DFT results

LDA run on V7Ge [Pm-3], germanium-site indium (In_{Ge}), 1 out of 4 finished: mean density of states in a window of roughly ±0.4 eV centred on E_F = 1.121 states/eV per atom